At the r2SCAN meta-GGA level, NaY11Zr3TcO24 [P1] shows a bulk modulus of 142 GPa.